the reaction CH3CHCH3* → CH3CCH3* + H* on Ni/Si-terminated NiSi(010) (axes b < a < c) was studied in r2SCAN+rVV10//rev-vdW-DF2 (remark: not checked against measurements), where its ΔE_rxn (species adsorbed separately) equals -0.13 eV.

the aqueous cleavage of the Si-C bond of Si(OH)F2-CH3 (a cluster model of a low-k organosilicate) by F⁻ with NH4⁺ (3 further explicit waters, etchant at 1 mol/L, its parts already together, associative path) was studied in ωB97M-V/SMD//B3LYP-D4 (remark: this method missed its lab check; the change with temperature is unreliable), where its maximum Gibbs energy rise from the reactants or any minimum to a later transition state at 80 °C equals 160.9 kJ/mol and its log10 of the pseudo-first-order Eyring rate constant per bond in s⁻¹ at 80 °C and 1 mol/L preassociated etchant equals -10.9.

HF2⁻-induced splitting of SiF3-NHBH2 (SiBN model cluster) at its Si–N bond under aqueous conditions (plus 3 explicit H2O, etchant conc. 1 M, proceeding associatively) was studied in ωB97M-V/SMD//B3LYP-D4 (remark: this method missed its lab check; ωB97M-V's Si-N barriers are far below those from measured etch rates), where its maximum Gibbs energy rise from the reactants or any minimum to a later transition state at 25 °C equals 49.6 kJ/mol, its lg(k/s⁻¹) per bond from Eyring theory at 25 °C and c(etchant) = 1 mol/L equals 4.1 and its dilute-limit log k at 25 °C (k = second-order Eyring rate constant per bond in M⁻¹ s⁻¹) equals 7.8.

Within r2SCAN+rVV10, a surface O atom (bonded to H and Zr, and to Si of the adsorbate; 0.9 Å above the adsorbate-free surface's top heavy atom) beside intact adsorbed Si(nPr)Cl3 on hydroxylated monoclinic ZrO2(-111), with 4.5 bridging OH per nm² (coverage 0.75 per nm²) (remark: partly dissociated, with a bond stretched by over 18%; at best metastable, as a reacted form is lower; a bond of the surface opens) is found to have a d_O-H of 0.96 Å, a d_O-Zr of 2.19 Å and an O(surface)-Si(adsorbate) bond distance of 1.79 Å.

Within HISS, an O vacancy with added 2 H near the interface of amorphous Al2O3 on amorphous SiO2 (0.5 Å into the amorphous SiO2 from interface 1) (remark: one site in one model; includes a wider rearrangement of the stack; the same calculation in HSE06 missed its lab check) is found to have an Et − Ev (+2/0), a-Al2O3 of 3.41 eV.

outward diffusive transport of C at the mixed Al–Ru termination of RuAl(110) (1.3 carbon atoms per square nanometer, reaching the best surface site from the best buried site no deeper than 2.15 Å) was studied in RPBE + harmonic transition-state theory on rescaled rev-vdW-DF2 geometries and vibrations (remark: not checked against measurements), where its log10 of the rate coefficient in 1/s at 200 °C equals 7.2, its log10 of the rate coefficient in 1/s at 300 °C equals 8.2 and its log10 of the rate coefficient in 1/s at 400 °C equals 9.0.

Within RPBE, Cl diffusion along the coincidence interface of Cu(111) with β-Si3N4(0001) (matched at 9:1 surface cells, rotated by 0°, Si3N4 strained by -0.3% and -0.3%) (remark: the same calculation in r2SCAN missed its lab check; an idealized interface) is found to have a relative energy of substitutional Cl, referenced to the most stable Cl state there of 0.12 eV, an energy difference between the substitutional Cl–vacancy pair on Cu sites and the most stable state of Cl there of 0.00 eV and a ΔE_int for Cl (interstitial or interstitialcy, relative to the most stable Cl state there) of 0.37 eV.

Within r2SCAN on HSE06 geometries, Hg on Sn's site in rutile SnO2 in P42/mnm (charge +1, spin 1/2, about C2h symmetry, nucleus: Hg with 6 O at 2.04 to 2.21 Å, part of the defect, 2.21 Å from the atom with the most spin) (remark: the isotropic part lacks core polarization) is found to have a ¹⁹⁹Hg isotropic hyperfine coupling constant A_iso of -805 MHz and an anisotropic ¹⁹⁹Hg hyperfine constant b (A∥ = a + 2b) of 95.6 MHz.

diffusive transport of nitrogen along the Σ3[1-10](112) symmetric tilt GB in rhodium (fcc) was studied in DFT (PBEsol) (remark: the same calculation in r2SCAN missed its lab check), where its relative energy of substitutional N, referenced to the most stable N state there equals 1.19 eV and its interstitial N energy relative to the most stable N site there equals 0.00 eV.

wurtzite-structure GaN containing 12.5 at.% beryllium and 12.5 at.% germanium relative to total cations (fully relaxed, single Ga36Be6Ge6N48 SQS, single domain) was studied in hybrid DFT (HSE06) (remark: not checked against measurements), where its piezoelectric constant e33 equals 0.59 C m⁻², its piezoelectric constant e31 equals -0.35 C m⁻², its piezoelectric constant e15 equals -0.24 C m⁻² and its effective piezoelectric stress coefficient e31,f of a clamped film equals -0.49 C m⁻².

B at an interstitial site (B_{i}) in CoSi in P2_13 (B in its ground-state site, adjacent to 3 Si and 4 Co, alpha-rhombohedral boron as the reference state) was studied in DFT (r2SCAN) (remark: not checked against measurements), where its energy of solution ΔE_sol (ZPE not included) equals 2.96 eV.

A Ta atom (in C8H20N2OTa; bonded to 2 N and O, and to O of the surface) of the adsorbed product of the step O-Ta(NtBu)(NEt2)2* + H2O → O-Ta(NtBu)(NEt2)(OH)* + HNEt2 (earlier: Ta(NtBu)(NEt2)3 binds at O-H and loses NEt2 as HNEt2) on amorphous Ta2O5 with 4.7 OH per nm² (coverage 0.79 per nm²) was studied in r2SCAN+rVV10 (remark: one small patch, and a learned potential made the glass; the surface is metastable, as it has a lower form; the product may have lower forms), where its shortest Ta–N bond length equals 1.78 Å, its length of the longest tantalum–nitrogen bond equals 1.95 Å, its d_Ta-O equals 1.91 Å, its d(Ta–O_surf) equals 1.96 Å and its vertical position with respect to the top non-H surface atom prior to adsorption equals 0.9 Å.

a ferroelectric Pca2_1 Hf0.5Zr0.5O2(001) film sandwiched between Ta-terminated TaN(111) electrodes under short-circuit conditions (8 cation planes thick, ordered alloy, rock-salt TaN strained to fit the film, abrupt single-domain model, polarization counted from cubic fluorite, with 1/2 O removed and 1/2 N added for each outermost cation at its top interface, polarized away from the top interface, at the interface that the polarization points toward) was studied in r2SCAN+rVV10 (remark: not checked against measurements; an electrode reconstructed), where its areal density of O(film)–Ta(electrode) contacts equals 10.1 per nm², its smallest interatomic separation between film-side O and electrode-side Ta equals 2.00 Å, its average contact length d_avg from oxygen in the film to tantalum in the electrode equals 2.12 Å, its areal density of Hf(film)–Ta(electrode) contacts equals 15.1 per nm², its smallest interatomic separation between film-side Hf and electrode-side Ta equals 2.90 Å and its average contact length d_avg from hafnium in the film to tantalum in the electrode equals 3.35 Å.

BaTiO3 (perovskite, 8 f.u. cell, 1 La in place of Ba, 1 Sc in place of Ti) (one special quasirandom structure relaxed to zero stress, space group R3m, pseudocubic a ≤ b ≤ c) was studied in DFT-LDA (remark: not checked against measurements), where its a-axis length equals 3.954 Å, its b equals 3.954 Å, its cell parameter along the c axis equals 3.954 Å, its V per formula unit equals 61.82 Å3, its mean metal–anion–metal bridging angle between octahedra equals 173.6 deg and its max. cell-angle deviation from 90° equals 0.1 deg.

H_i defect in amorphous In-Ta oxide, cation ratio In:Ta = 5:1 (site average) was studied in DFT (r2SCAN) (remark: a learned potential made the glass; probably too shallow; leaves out levels buried in the valence band, so may be too shallow), where its filled Kohn-Sham level of H relative to the conduction band minimum, charge -1 equals -1.45 eV.

Within DFT (r2SCAN), Rh diffusion via vacancies in Hf in P6_3/mmc (occupying the Hf lattice site, associated with a missing Hf atom) (remark: not checked against measurements) is found to have a barrier to migration parallel to the (001) plane of 0.79 eV, an upper-bound activation energy for migration in three dimensions of 0.85 eV, a highest transition-state energy among the impurity hops, referenced to the ground-state impurity–vacancy complex of 0.79 eV and an Eb(solute–vacancy), with Eb > 0 for attraction of 0.14 eV.

An O atom (bonded to 1 Si at 1.60 Å and 1 Ga at 1.82 Å with an angle of 126°; 2.5 Å from the defect's centre; 0.9 Å into the amorphous SiO2 from the interface at the Ga face (0001) of GaN) at a Ga dangling bond (backed by three N) with added OH (charge 0; 0.4 Å into the amorphous SiO2 from the interface at the Ga face (0001) of GaN) in a stack of slab of GaN with SiO2-covered polar faces was studied in HSE06 ΔSCF (remark: atoms' shifts narrowly missed their lab check; one small model of the interface), where its O 1s core-level shift relative to the same atom in the defect-free structure equals -0.55 eV.

A vacancy–Hf defect pair (VO–HfY) in C-type O3Y2 (charge 0, spin 1/2, on the Y site with 6 O at a mean 2.28 Å, about C1 symmetry, nucleus: Hf with 5 O at 2.06 to 2.23 Å, part of the defect, 4.1 Å from the atom with the most spin) was studied in r2SCAN on HSE06 geometries (remark: hardly checked against measurements for such a metal; the isotropic part lacks core polarization), where its isotropic hyperfine coupling constant of ¹⁷⁷Hf equals 52.5 MHz and its ¹⁷⁷Hf anisotropic hyperfine parameter b (A∥ = a + 2b) equals 2.11 MHz.

Within G0W0@ωB97X-D3(BJ)//ωB97X-D3(BJ), gaseous AlH(SiMe3) (name: hydrido(trimethylsilyl)aluminium) (remark: not checked against measurements) is found to have a binding energy of occupied level 1 counted down from the HOMO, degenerate levels counted once of 7.1 eV, a binding energy of occupied level 2 counted down from the HOMO, degenerate levels counted once of 9.1 eV, a binding energy of occupied level 3 counted down from the HOMO, degenerate levels counted once of 9.6 eV, a binding energy of occupied level 4 counted down from the HOMO, degenerate levels counted once of 11.0 eV, a binding energy of occupied level 5 counted down from the HOMO, degenerate levels counted once of 12.6 eV and a binding energy of occupied level 6 counted down from the HOMO, degenerate levels counted once of 13.1 eV.

The reaction BaCl2* → Ba vacancy + BaCl2(g) at a top Ba atom (originally bonded to 7 F) on BaF2(111) surface (surface area of 1.48 nm² per cell) was studied in ωB97M-V//r2SCAN+rVV10 (remark: not checked against measurements), where its energy to desorb the etch product equals 6.20 eV.

An ordered monolayer of the alcohol C10H5F17O (R-OH → RO* + ½ H2, R = 1H,1H,2H,2H-perfluorodecyl) on unmodified molybdenum (110) (grafting density 2.86 molecules/nm², 1 per simulation cell) was studied in rev-vdW-DF2 (remark: not checked against measurements), where its ΔE_rxn per molecule (vs uncoated surface + gas, negative if favourable) equals -2.38 eV, its reaction energy per unit area relative to the uncoated surface and gas-phase molecules (negative = favorable) equals -6.8 eV/nm² and its work function Φ of the uncoated substrate equals 4.85 eV.

Ir-site Co at the coincidence interface of IrAl(110) on O-terminated α-quartz SiO2(0001) (most compressed Ir site, solute density 1/1.27 nm⁻², coincidence cell 10:6, twist 0°, ε(SiO2) = 1.4%, -0.6%) was studied in DFT (r2SCAN) (remark: not checked against measurements; an idealized interface, with no sites tried inside the SiO2; the partner has distorted; the host has moments that may be an artifact), where its segregation energy E_seg (zero: solute substituting in bulk IrAl, negative: bound) equals 0.51 eV.

A surface O atom (bonded to 2 Al; 3.7 Å below the adsorbate-free surface's top heavy atom) beside reacted EtOH (split into C2H5O (on Al) and H (on O)) on bare non-crystalline Al2O3 (adsorbed at a surface density of 0.90 × 10¹⁴ per cm²) was studied in PBEsol ΔSCF on r2SCAN+rVV10 geometries (remark: one small patch, and a learned potential made the glass; other products may be lower), where its O 1s binding energy (referenced to the vacuum level of the adsorbate-free surface, calibrated to one measured line) equals 535.60 eV and its O 1s binding energy shift relative to the substrate peak equals -1.29 eV.

wurtzite GaN with Mg on 8.33% of the cation sites and Ti on 8.33% of the cation sites ((0001) film at -2% biaxial strain, one quasi-random Ga40Mg4Ti4N48 cell, lowest unconstrained path found for polarization reversal in 48 formula units) was studied in HSE06 on r2SCAN+rVV10 geometries, where its theoretical energy gap (at the transition state) equals 3.16 eV.